At the DD-PBE0 on HSE06 geometries level, a Pt dopant on a Ga site in GaN (q = +2, S = 1/2, approximate Cs symmetry) shows a total spin-up minus spin-down population of the Ga atoms of 0.04 electrons, a total spin-up minus spin-down population of the N atoms of 0.56 electrons and a total spin-up minus spin-down population of the Pt atoms of 0.40 electrons.